Simulation summary

beta-Ga2O3 (C2/m), S on O's site next to a vacancy of O, on the O site with 3 Ga neighbours at a mean 1.91 Å and the O site with 4 Ga neighbours at a mean 2.01 Å, net spin 1 μB at charge +3 and 0 μB at charge +2 by HSE06 hybrid DFT (remark: one charge is never the lowest (negative U); the same atoms are lower as another defect; the pair isn't bound at some charges; the host also self-traps holes; such barriers missed their lab check, and real ones can be far lower) -> classical hole trapping barrier from configuration-coordinate potential energy curves, defect charge +2 before capture 0.11 eV, non-radiative hole-capture barrier by Marcus theory, starting from charge state +2 0.12 eV
beta-Si₃N₄ (P6₃/m), vacant N site adjacent to C on the N site, N sites: CN = 3 to Si, d_avg = 1.73 Å, and CN = 3 to Si, d_avg = 1.74 Å, M = 0 μB (q = +2), 1 μB (q = +1), metastable at q = +1 by r2SCAN meta-GGA (remark: one charge is never the lowest (negative U); from an extrapolated curve; such barriers missed their lab check, and real ones can be far lower) -> classical barrier for electron capture at charge state +2 (configuration-coordinate diagram) 0.73 eV
α-GaN, Mg on the Ga site adjacent to Li on the Ga site, total spin moment of 1 μB in the 0 charge state and 2 μB in the -1 charge state, with a metastable structure in the 0 charge state by DD-r2SCAN (remark: may be a broken-symmetry spin state; the carrier changes its orbital on the way; from an extrapolated curve; such barriers missed their lab check, and real ones can be far lower) -> classical hole trapping barrier from configuration-coordinate potential energy curves, defect charge -1 before capture 0.00 eV, non-radiative hole-capture barrier by Marcus theory, starting from charge state -1 0.00 eV
alpha-Al2O3 (R-3c), Re on Al's site, net spin 1 μB at charge +3 and 2 μB at charge +2 by HSE06 hybrid DFT (remark: from an extrapolated curve; such barriers missed their lab check, and real ones can be far lower) -> classical hole trapping barrier from configuration-coordinate potential energy curves, defect charge +2 before capture 0.00 eV
bixbyite In₂O₃ (Ia-3), As on the O site, net spin moment: 1 μB for charge +2, 0 μB for charge +1 by HSE06 hybrid DFT (remark: it has rearranged away from the named sites; one charge is never the lowest (negative U); the host also self-traps holes; such barriers missed their lab check, and real ones can be far lower) -> classical hole trapping barrier from configuration-coordinate potential energy curves, defect charge +1 before capture 0.23 eV, non-radiative hole-capture barrier by Marcus theory, starting from charge state +1 0.17 eV
diamond cubic Si (Fd-3m), Ga on Si's site next to interstitial Ni, net spin 1 μB at charge 0 and 0 μB at charge -1 by DD-r2SCAN (remark: such barriers missed their lab check, and real ones can be far lower) -> classical barrier for electron capture at charge state 0 (configuration-coordinate diagram) 1.06 eV, non-radiative electron-capture barrier by Marcus theory, starting from charge state 0 0.53 eV, non-radiative hole-capture barrier by Marcus theory, starting from charge state -1 0.60 eV
B4 ZnO, vacant O site adjacent to Ag on the Zn site, net spin moment: 1 μB for charge 0, 0 μB for charge -1 by HSE06 hybrid DFT (remark: one charge is never the lowest (negative U); from an extrapolated curve; such barriers missed their lab check, and real ones can be far lower) -> classical hole trapping barrier from configuration-coordinate potential energy curves, defect charge -1 before capture 0.35 eV
anatase TiO2 (I41/amd), Cr on Ti's site, net spin 2 μB at charge 0 and 3 μB at charge -1 by HISS (remark: the carrier changes its orbital on the way; such barriers missed their lab check, and real ones can be far lower) -> classical barrier for electron capture at charge state 0 (configuration-coordinate diagram) 0.27 eV, non-radiative electron-capture barrier by Marcus theory, starting from charge state 0 0.34 eV
baddeleyite (ZrO₂), Ga on the Zr site, net spin moment: 1 μB for charge 0, 0 μB for charge -1 by r2SCAN meta-GGA (remark: the same atoms are lower as another defect; the host also self-traps holes; from an extrapolated curve; such barriers missed their lab check, and real ones can be far lower) -> classical hole trapping barrier from configuration-coordinate potential energy curves, defect charge -1 before capture 0.13 eV, non-radiative hole-capture barrier by Marcus theory, starting from charge state -1 0.16 eV
A-La₂O₃, vanadium on the La site, net spin moment: 2 μB for charge 0, 3 μB for charge -1 by HISS (remark: one vibration describes it poorly; from an extrapolated curve; such barriers missed their lab check, and real ones can be far lower) -> classical barrier for electron capture at charge state 0 (configuration-coordinate diagram) 0.10 eV, non-radiative electron-capture barrier by Marcus theory, starting from charge state 0 0.10 eV
α-quartz SiO₂ (P3₂21), Zr on the Si site adjacent to Ga on the Si site, total spin moment of 2 μB in the +1 charge state and 1 μB in the 0 charge state, with a metastable structure in the 0 charge state by HSE06 hybrid DFT (remark: it has rearranged away from the named sites; the same atoms are lower as another defect; the carrier changes its orbital on the way; one vibration describes it poorly; from an extrapolated curve; such barriers missed their lab check, and real ones can be far lower) -> classical hole trapping barrier from configuration-coordinate potential energy curves, defect charge 0 before capture 1.35 eV, non-radiative hole-capture barrier by Marcus theory, starting from charge state 0 0.39 eV
InGaZnO₄ (P2/m), Si on the Ga site adjacent to N on the O site, no cation disorder, O site with first shell of 2 Ga + 2 Zn at mean distance 2.03 Å, net spin moment 1 μB in charge state +3 and 0 μB in charge state +2 by HSE06 hybrid DFT (remark: the pair isn't bound at some charges; such barriers missed their lab check, and real ones can be far lower) -> classical barrier for electron capture at charge state +3 (configuration-coordinate diagram) 0.08 eV, classical hole trapping barrier from configuration-coordinate potential energy curves, defect charge +2 before capture 0.16 eV
3C-SiC (F-43m), Ag on the Si site, net spin moment: 2 μB for charge -1, 1 μB for charge -2 by DD-r2SCAN (remark: the spin is unsure; from an extrapolated curve; such barriers missed their lab check, and real ones can be far lower) -> classical barrier for electron capture at charge state -1 (configuration-coordinate diagram) 0.01 eV
zinc-blende CdTe, Ru on the Cd site, total spin moment of 3 μB in the +1 charge state and 4 μB in the 0 charge state, with a metastable structure in the +1 charge state by HISS (remark: a lower electronic state was found; one charge would lose its carrier to a band; such barriers missed their lab check, and real ones can be far lower) -> classical barrier for electron capture at charge state +1 (configuration-coordinate diagram) 1.54 eV
BN (F-43m), antisite N on the B sublattice, net spin moment: 0 μB for charge 0, 1 μB for charge -1 by HISS (remark: a lower electronic state was found; such barriers missed their lab check, and real ones can be far lower) -> classical barrier for electron capture at charge state 0 (configuration-coordinate diagram) 0.30 eV
ferroelectric orthorhombic HfO₂, N on the O site, O sublattice position coordinated by 3 Hf atoms, mean separation 2.10 Å, total spin magnetization 1 μB (charge state +4), 0 μB (charge state +3) by DD-r2SCAN (remark: it has rearranged away from the named sites; one charge is never the lowest (negative U); such barriers missed their lab check, and real ones can be far lower) -> classical hole trapping barrier from configuration-coordinate potential energy curves, defect charge +3 before capture 0.00 eV, non-radiative hole-capture barrier by Marcus theory, starting from charge state +3 0.00 eV
HfZrO4 (Pc), interstitial O, net spin 0 μB at charge 0 and 1 μB at charge -1 by HSE06 hybrid DFT (remark: a lower electronic state was found; one charge is never the lowest (negative U); from an extrapolated curve; such barriers missed their lab check, and real ones can be far lower) -> classical barrier for electron capture at charge state 0 (configuration-coordinate diagram) 0.11 eV, non-radiative electron-capture barrier by Marcus theory, starting from charge state 0 0.03 eV
bixbyite Y₂O₃, Zr on the Y site, yttrium site having 6 oxygen neighbours, mean distance 2.28 Å, excess of spin-up over spin-down worth 0 μB at charge +1 and 1 μB at charge 0, charge +1 relaxed to a metastable form by HSE06 hybrid DFT (remark: from an extrapolated curve; such barriers missed their lab check, and real ones can be far lower) -> classical barrier for electron capture at charge state +1 (configuration-coordinate diagram) 0.06 eV, non-radiative electron-capture barrier by Marcus theory, starting from charge state +1 0.07 eV
zinc-blende GaAs, H in an interstitial position adjacent to N on the As site, total spin moment of 1 μB in the 0 charge state and 0 μB in the -1 charge state, with a metastable structure in the 0 charge state by DD-r2SCAN (remark: one vibration describes it poorly; such barriers missed their lab check, and real ones can be far lower) -> classical barrier for electron capture at charge state 0 (configuration-coordinate diagram) 0.16 eV
wurtzite AlN, C on the Al site, total spin moment of 1 μB in the -2 charge state and 0 μB in the -3 charge state, with a metastable structure in the -3 charge state by r2SCAN meta-GGA (remark: it has rearranged away from the named sites; one charge is never the lowest (negative U); one vibration describes it poorly; such barriers missed their lab check, and real ones can be far lower) -> classical barrier for electron capture at charge state -2 (configuration-coordinate diagram) 0.76 eV, non-radiative electron-capture barrier by Marcus theory, starting from charge state -2 0.26 eV, non-radiative hole-capture barrier by Marcus theory, starting from charge state -3 1.64 eV
α-quartz GeO₂ (P3₁21), Mg on the Ge site, net spin moment: 1 μB for charge +1, 0 μB for charge 0 by r2SCAN meta-GGA (remark: it has rearranged away from the named sites; the same atoms are lower as another defect; such barriers missed their lab check, and real ones can be far lower) -> classical barrier for electron capture at charge state +1 (configuration-coordinate diagram) 1.90 eV, non-radiative electron-capture barrier by Marcus theory, starting from charge state +1 2.22 eV, non-radiative hole-capture barrier by Marcus theory, starting from charge state 0 0.00 eV
zinc-blende ZnS (F-43m), antisite S on the Zn sublattice, net spin moment: 0 μB for charge +2, 1 μB for charge +1 by HSE06 hybrid DFT (remark: the spin is unsure; a lower electronic state was found; such barriers missed their lab check, and real ones can be far lower) -> classical hole trapping barrier from configuration-coordinate potential energy curves, defect charge +1 before capture 0.09 eV
zinc-blende SiGe, Zn on the Si site, chemically ordered alloy, total spin moment of 2 μ_B in the 0 charge state and 1 μ_B in the -1 charge state by HISS (remark: the spin is unsure; the carrier changes its orbital on the way; a real capture probably passes through an excited state; from an extrapolated curve; such barriers missed their lab check, and real ones can be far lower) -> classical hole trapping barrier from configuration-coordinate potential energy curves, defect charge -1 before capture 0.17 eV
HfSiO4 (I41/amd), Ge on Hf's site, net spin 0 μB at charge 0 and 1 μB at charge -1 by DD-r2SCAN (remark: one charge is never the lowest (negative U); from an extrapolated curve; such barriers missed their lab check, and real ones can be far lower) -> classical barrier for electron capture at charge state 0 (configuration-coordinate diagram) 0.44 eV